DFT results

r2SCAN gives ScNbCr4 in F-43m a B0 of 57 GPa. r2SCAN predicts that N1 Pt1 Sc1 Ti2 in I4/mcm has a DOS at the Fermi level (SOC included) of 0.29 per eV per atom and a binding energy per atom relative to free atoms (SOC included) of 6.09 eV per atom. r2SCAN predicts that Na1 Ni1 Pu2 S4 in Cmcm has an electric field gradient Vzz at Na of 0.21 ×10²¹ V/m², a quadrupole asymmetry parameter for sodium of 0.18, an unsigned quadrupole coupling constant (QCC) of Na of 0.535 MHz, a highest zero-field quadrupole resonance frequency of the Na nuclei of 0.269 MHz, an electric field gradient Vzz at Ni of -3.64 ×10²¹ V/m² and a quadrupole asymmetry parameter for nickel of 0.75. r2SCAN+rVV10 gives L10 AgSbTe2 an unscreened free-electron (Drude) plasma energy of 4.54 eV, a lowest of the three principal unscreened plasma energies of 3.83 eV, a quasi-static Q_LSPR (−ε1/ε2) at 633 nm of 2.2, an absorptance averaged over the solar spectrum in the opaque limit of 22 %, a visible light transmittance of a 10 nm film of 38 % and an interband ε2 averaged over 800–2500 nm of 78. r2SCAN gives B4 La2 O9 in P-1 a B0 of 142 GPa. r2SCAN gives Ba2 Mg6 Si3 in P-62m an electric field gradient Vzz at Ba of -2.97 ×10²¹ V/m², a quadrupole asymmetry parameter for barium of 0.00, an unsigned quadrupole coupling constant (QCC) of Ba of 17.0 MHz, a highest zero-field quadrupole resonance frequency of the Ba nuclei of 8.48 MHz, an electric field gradient Vzz at Si of -1.97 ×10²¹ V/m² and a quadrupole asymmetry parameter for silicon of 0.16. r2SCAN gives Br2 Hg5 O4 in Ibam a conduction-band density-of-states effective mass of 0.24 m0, an effective density of states in the conduction band at 300 K of 2.9e+18 cm⁻³, a CB1–CB2 separation of 2.27 eV, a hole effective mass mh* of 1.7 m0, an effective hole mass for density of states calculations of 5.1 m0 and an effective density of states for holes at T = 300 K of 2.9e+20 cm⁻³. r2SCAN+rVV10 predicts that CsGdSeS in P63mc has an ab-plane hole mass of 0.78 m0.